DFT results

RPBE//rev-vdW-DF2 run on CHCHCHC + O → CCHCHC + OH reaction with all species adsorbed on Rh(211) finished: E_act vs. separately adsorbed reactants = 1.33 eV